Simulation summary

glassy In2O3, In atom (neighbours O at 2.11, 2.14, 2.14, 2.19 and 2.35 Å; nearest metal In at 3.09 Å; 2.5 Å from the defect) at an O vacancy holding one H (charge 0; as H on metal; the missing O was bonded to 4 In; nearest metals In at 2.4 Å, In at 2.5 Å, In at 2.5 Å, In at 2.5 Å and In at 2.6 Å)
functional: r2SCAN
remark: not checked against measurements; a learned potential made the glass; it may ionize in a larger cell; this method's Ga and In couplings were 30 to 70% too small in two measured radicals; the isotropic part lacks core polarization; this form is never the stable one in HSE06
isotropic ¹¹⁵In hyperfine coupling: 491 MHz
principal ¹¹⁵In hyperfine value (smallest in size): 462 MHz
principal ¹¹⁵In hyperfine value (middle in size): 464 MHz
principal ¹¹⁵In hyperfine value (largest in size): 546 MHz

amorphous 1:2:1 indium-gallium-zinc oxide, In atom (neighbours O at 2.05, 2.18, 2.20, 2.21, 2.21 and 2.49 Å; nearest metal Ga at 3.11 Å; 4.61 Å from the defect) at an O vacancy (charge +1; the missing O was bonded to 3 Ga; nearest metals Ga at 1.8 Å, Ga at 1.9 Å, Ga at 2.2 Å, Zn at 2.8 Å and Ga at 3.5 Å)
functional: LAK on r²SCAN geometries
remark: not checked against measurements; a learned potential made the glass; the isotropic part lacks core polarization; this form is never the stable one in HSE06
isotropic ¹¹⁵In hyperfine coupling: 39.7 MHz
principal ¹¹⁵In hyperfine value (smallest in size): 38.8 MHz
principal ¹¹⁵In hyperfine value (middle in size): 39.1 MHz
principal ¹¹⁵In hyperfine value (largest in size): 41.3 MHz

amorphous InGaZnO4, In atom (neighbours O at 2.10, 2.10, 2.16, 2.17, 2.21 and 2.45 Å; nearest metal Ga at 3.06 Å; 5.3 Å from the defect) at an O vacancy with one H 4.1 Å away (charge 0; as H on metal; the missing O was bonded to 2 In, 1 Ga and 1 Zn; the metals nearest to the vacant site are In at 1.9 Å, In at 2.1 Å, Zn at 2.2 Å, Ga at 3.3 Å and Ga at 3.4 Å)
functional: LAK on r²SCAN geometries
remark: not checked against measurements; a learned potential made the glass; it may ionize in a larger cell; the isotropic part lacks core polarization; this form is never the stable one in HSE06
isotropic ¹¹⁵In hyperfine coupling: 102 MHz
principal ¹¹⁵In hyperfine value (smallest in size): 100 MHz
principal ¹¹⁵In hyperfine value (middle in size): 100 MHz
principal ¹¹⁵In hyperfine value (largest in size): 105 MHz

amorphous In-Zn oxide (In:Zn = 1:1), In atom (neighbours O at 2.07, 2.08, 2.12, 2.14 and 2.18 Å; nearest metal Zn at 3.00 Å; 4.43 Å from the defect) at an O vacancy holding one H (charge 0; as H on metal; the missing O was bonded to 2 In and 1 Zn; nearest metals Zn at 1.9 Å, In at 2.1 Å, In at 2.9 Å, In at 3.2 Å and In at 3.4 Å)
functional: HSE06 on r²SCAN geometries
remark: not checked against measurements; a learned potential made the glass; it may ionize in a larger cell; this method's Ga and In couplings were 30 to 70% too small in two measured radicals; the isotropic part lacks core polarization; this form is never the stable one in HSE06
isotropic ¹¹⁵In hyperfine coupling: 113 MHz
principal ¹¹⁵In hyperfine value (smallest in size): 110 MHz
principal ¹¹⁵In hyperfine value (middle in size): 110 MHz
principal ¹¹⁵In hyperfine value (largest in size): 120 MHz

amorphous In-Zn oxide (In:Zn = 5:1), In atom (neighbours O at 2.03, 2.04, 2.11, 2.24 and 2.44 Å; nearest metal In at 3.00 Å; 3.77 Å from the defect) at an O vacancy holding one H (charge 0; as H on metal; the missing O was bonded to 4 In; nearest metals In at 1.8 Å, In at 2.4 Å, In at 2.7 Å, In at 2.7 Å and Zn at 3.4 Å)
functional: LAK on r²SCAN geometries
remark: not checked against measurements; a learned potential made the glass; it may ionize in a larger cell; the isotropic part lacks core polarization; this form is never the stable one in HSE06
isotropic ¹¹⁵In hyperfine coupling: 5.4 MHz
principal ¹¹⁵In hyperfine value (smallest in size): -4.9 MHz
principal ¹¹⁵In hyperfine value (middle in size): -8.4 MHz
principal ¹¹⁵In hyperfine value (largest in size): 29.6 MHz